Computed values

## LiMg4ReC4 in Pmmn
r2SCANh results
cell volume per atom: 13.3 Å³/atom

## UCrC2 in Pnma
DFT-r2SCAN results
cell volume per atom: 11.7 Å³/atom